With ωB97X-D3(BJ), we obtain for gaseous Hacac⁻ (doublet, anion of: acetylacetone (enol)) (remark: more diffuse functions might bind the anion more; the ion is at best metastable) a net spin population on each CH3 unit in the Hirshfeld (stockholder) scheme of 0.09, a lowest Hirshfeld spin population on one C atom that bears no H of 0.25, a highest Hirshfeld spin population on one C atom that bears no H of 0.36, a Hirshfeld spin on the OH unit of 0.11, a Hirshfeld spin on the CH unit of -0.04 and a Hirshfeld spin population of the oxygen atom with no attached hydrogen of 0.17.